When the reaction AlH(hfac)* → Al(hfac)* + H* on Ir(111) (hfac: hexafluoroacetylacetonate) is calculated with RPBE//rev-vdW-DF2 (remark: this method puts whole depositions too far uphill; a bond is so stretched that an adsorbate may be little more than its pieces), the reaction energy (each species adsorbed separately) is 0.10 eV.

We ran r2SCAN+rVV10//rev-vdW-DF2 on CO* → C* + O* on Co/Si-terminated CoSi(100) (remark: not checked against measurements; the surface itself rearranges; the slab's lower magnetic state isn't used) and found that its reaction energy (each species adsorbed separately) is 1.52 eV.

When the etch step (*O)2(*SiH)SiH + H(g) → (*O)2SiH2 + *SiH• (H• breaking the Si-Si dimer bond; O inserted in two of its back bonds) on Si(100)-(2×1), with one H on each dimer atom (1.18 nm² cell) is calculated with HSE06-D3(BJ)//r2SCAN+rVV10 (remark: not checked against measurements), the reaction energy (from the separated reactants to the product) is -1.41 eV.

When the reaction O-H* + Hf(MeCp)2Me(OMe) → O-Hf(MeCp)2(OMe)* + CH4 (Hf(MeCp)2Me(OMe) = methoxo(methyl)bis(methylcyclopentadienyl)hafnium) on amorphous TiO2 with 4.1 OH/nm² (simulation cell cross-section 1.46 nm²) is calculated with ωB97M-V//r2SCAN+rVV10 (remark: not checked against measurements; one patch of a glass that a learned potential made), the reaction energy (from the separated reactants to the adsorbed products) is -3.30 eV, the reaction energy (from the separated reactants to the separated products) is -2.97 eV and the desorption energy of the gaseous product is 0.33 eV.

When the elementary step NH3(ads) + Br(ads) → NH2(ads) + HBr(ads) on tetragonal MoSi2(112) with Si termination is calculated with rev-vdW-DF2 (remark: not checked against measurements), the reaction energy (each species adsorbed separately) is 1.20 eV.

We ran RPBE//rev-vdW-DF2 on the reaction Mo(N(CH3)2)2(NH)* → Mo(N(CH3)2)2N* + H* on Mo/N-terminated β-Mo2N(001) (remark: this method puts whole depositions too far uphill) and found that its reaction energy (each species adsorbed separately) is -0.57 eV.

We ran optB88-vdW//r2SCAN+rVV10 on the reaction AlEt3 → AlEt2* + Et* (AlEt3 = triethylaluminium) on clean Cu(111) (simulation cell cross-section 0.88 nm²) (remark: not checked against measurements) and found that its reaction energy (from the separated reactants to the adsorbed products) is -1.02 eV.

When the dissociation of adsorbed CNH2 into adsorbed CNH and H on the Ni/Si-terminated NiSi(111) surface is calculated with optB88-vdW//rev-vdW-DF2 (remark: not checked against measurements), the reaction energy (each species adsorbed separately) is -0.30 eV.

We ran optB88-vdW//rev-vdW-DF2 on the surface reaction Mo(CH3)I3(ads) + H(ads) → MoI3(ads) + CH4(ads) on Mo(110) (remark: this method puts whole depositions too far uphill; a bond is so stretched that an adsorbate may be little more than its pieces) and found that its reaction energy (each species adsorbed separately) is 0.20 eV.

When the reaction Ru(tmm)(CO)3 → Ru(tmm)(CO)2* + CO (Ru(tmm)(CO)3 = tricarbonyl(trimethylenemethane)ruthenium) at a full inhibitor layer of tris(dimethylamino)(methyl)silane (bound by SiMe(NMe2)3 + H* → SiC5H15N2* + C2H7N; 1.4 per nm²), less one molecule per cell, on amorphous SiO2 with 4.1 OH per nm² (1.45 nm² cell) is calculated with ωB97M-V//r2SCAN+rVV10 (remark: not checked against measurements; one patch of a glass that a learned potential made; the slab has a lower form), the reaction energy (from the separated reactants to the adsorbed products) is 0.55 eV and the reaction energy (from the separated reactants to the separated products) is 0.68 eV.

When the reaction C5H13O2Si* + H2 → C5H14O2Si + H* at a full inhibitor layer of trimethoxy(propyl)silane (bound by Si(nPr)(OMe)3 → SiC5H13O2* + CH3O*; 1.7 per nm²) on bare TiN(100) (1.78 nm² cell) is calculated with optB88-vdW//r2SCAN+rVV10 (remark: r2SCAN+rVV10 missed its lab check on layers' densities and losses), the reaction energy (from the separated reactants to the separated products) is 2.24 eV.

When the reaction [C4H12NSi]H* + MoO2Cl2 → [C4H12NSi]MoO2Cl* + HCl at a full inhibitor layer of bis(dimethylamino)dimethylsilane (bound by SiMe2(NMe2)2 + 2 H* → SiC4H13N* + C2H7N; 2.0 per nm²) on amorphous WO3 with 4.1 OH per nm² (a model of tungsten's native oxide) (1.46 nm² cell) is calculated with rev-vdW-DF2//r2SCAN+rVV10 (remark: not checked against measurements; a product has no bond to the surface, and might desorb; one patch of a glass that a learned potential made; other bonds change too; the reference layer relaxed to a lower form), the reaction energy (from the separated reactants to the adsorbed products) is -0.45 eV and the reaction energy (from the separated reactants to the separated products) is -0.10 eV.